Calculated properties

Compound; System; Theory; Remark; Result
amorphous indium-zinc oxide (1:3 In:Zn); "O atom (bonded to 4 Zn; 3.84 Å from the defect) at an O vacancy (charge +2; the missing O was bonded to 1 In and 3 Zn; nearest metals Zn at 2.2 Å, Zn at 2.2 Å, In at 2.6 Å, Zn at 2.6 Å and Zn at 3.5 Å)"; r2SCAN; "such values missed their lab check; a learned potential made the glass"; "NQCC C_Q for ¹⁷O -1.34 MHz; quadrupole asymmetry parameter η 0.88"
amorphous indium-zinc oxide (2:1 In:Zn); "O atom (bonded to 4 In; 2.16 Å from the defect) at interstitial H (charge -1; as a hydroxyl; nearest metals Zn at 2.3 Å, In at 2.5 Å, In at 2.7 Å, In at 2.8 Å and In at 2.9 Å)"; r2SCAN; "such values missed their lab check; a learned potential made the glass; it may ionize in a larger cell; metals trap two of the electrons, and in HSE06 such forms are almost never as stable as charge +1"; "NQCC C_Q for ¹⁷O 3.98 MHz; quadrupole asymmetry parameter η 0.30"
amorphous In-Ga-Zn oxide (In:Ga:Zn = 2:3:1); "O atom (bonded to 1 In, 2 Ga and 1 Zn; 2.79 Å from the defect) at interstitial H (charge -1; as H on metal; nearest metals Ga at 1.7 Å, In at 1.9 Å, Ga at 2.8 Å, Ga at 3.0 Å and Ga at 3.0 Å)"; r2SCAN; "such values missed their lab check; a learned potential made the glass; usually not the lowest form at this charge"; "NQCC C_Q for ¹⁷O 3.45 MHz; quadrupole asymmetry parameter η 0.56"
amorphous indium-gallium oxide (1:5 In:Ga); "O atom (bonded to 3 Ga; 3.08 Å from the defect) at an O vacancy with two H 4.2 and 7.2 Å away (charge +2; as one H on metal and a hydroxyl; the missing O was bonded to 3 Ga; the metals nearest to the vacant site are Ga at 1.9 Å, Ga at 2.2 Å, Ga at 2.3 Å, Ga at 3.0 Å and Ga at 3.0 Å)"; LAK on r²SCAN geometries; "such values missed their lab check; a learned potential made the glass"; NQCC C_Q for ¹⁷O 5.99 MHz
amorphous Ga2O3; "O atom (bonded to 3 Ga; 2.50 Å from the defect) at interstitial H (charge -1; as H on metal; nearest metals Ga at 1.6 Å, Ga at 2.5 Å, Ga at 3.0 Å, Ga at 3.2 Å and Ga at 3.3 Å)"; r2SCAN; "such values missed their lab check; a learned potential made the glass; usually not the lowest form at this charge; includes a lasting rearrangement of the glass"; "NQCC C_Q for ¹⁷O 6.40 MHz; quadrupole asymmetry parameter η 0.36"
amorphous indium-zinc oxide (1:2 In:Zn); O atom (bonded to 3 In and 1 Zn at 1.97 to 2.63 Å), defect-free, quenched sample 3; HSE06 on r²SCAN geometries; "such values missed their lab check; a learned potential made the glass"; NQCC C_Q for ¹⁷O -2.28 MHz
amorphous gallium-zinc oxide (1:2 Ga:Zn); O atom (bonded to 1 Ga and 2 Zn at 1.84 to 1.86 Å), defect-free, quenched sample 6; HSE06 on r²SCAN geometries; "such values missed their lab check; a learned potential made the glass"; NQCC C_Q for ¹⁷O 3.54 MHz
amorphous Ga-Zn oxide (Ga:Zn = 1:5); "O atom (bonded to 1 Ga and 2 Zn; 3.95 Å from the defect) at interstitial H (charge +1; as a hydroxyl; nearest metals Zn at 2.4 Å, Zn at 2.4 Å, Zn at 2.5 Å, Zn at 2.6 Å and Zn at 2.8 Å)"; HSE06 on r²SCAN geometries; "such values missed their lab check; a learned potential made the glass; includes a lasting rearrangement of the glass"; NQCC C_Q for ¹⁷O 4.58 MHz
amorphous Ga-Zn oxide (Ga:Zn = 1:1); "O atom (bonded to 1 Ga and 3 Zn; 3.19 Å from the defect) at an O vacancy (charge +2; the missing O was bonded to 2 Ga and 1 Zn; nearest metals Ga at 2.0 Å, Ga at 2.4 Å, Zn at 2.7 Å, Ga at 3.5 Å and Ga at 3.7 Å)"; LAK on r²SCAN geometries; "such values missed their lab check; a learned potential made the glass"; NQCC C_Q for ¹⁷O 3.24 MHz
amorphous multicomponent oxide with In, Ga and Zn cations in a mole ratio of 1:4:1; O atom (bonded to 2 Ga and 1 Zn at 1.77 to 1.95 Å), defect-free, quenched sample 6; r2SCAN; "such values missed their lab check; a learned potential made the glass"; "NQCC C_Q for ¹⁷O 4.04 MHz; quadrupole asymmetry parameter η 0.77"
amorphous multicomponent oxide with In, Ga and Zn cations in a mole ratio of 2:1:3; "O atom (bonded to 4 Zn; 3.80 Å from the defect) at interstitial H (charge +1; as a hydroxyl; nearest metals Ga at 2.4 Å, In at 2.5 Å, Zn at 2.6 Å, Zn at 2.7 Å and In at 3.2 Å)"; r2SCAN; "such values missed their lab check; a learned potential made the glass; includes a lasting rearrangement of the glass"; "NQCC C_Q for ¹⁷O -1.53 MHz; quadrupole asymmetry parameter η 0.88"
amorphous InGaZnO4; "O atom (bonded to 1 In, 2 Ga and 1 Zn; 3.23 Å from the defect) at an O vacancy with one H 2.3 Å away (charge +1; as H on metal; the missing O was bonded to 1 In, 1 Ga and 2 Zn; the metals nearest to the vacant site are Ga at 2.0 Å, Zn at 2.2 Å, Zn at 2.4 Å, In at 3.0 Å and Ga at 3.1 Å)"; HSE06 on r²SCAN geometries; "such values missed their lab check; a learned potential made the glass"; NQCC C_Q for ¹⁷O -2.74 MHz